Calculated properties

crystal & symmetry & method & net spin moment [μB per atom] \\
\hline
Hf5Co4Ru & P4/mmm & r2SCAN & 0.40 \\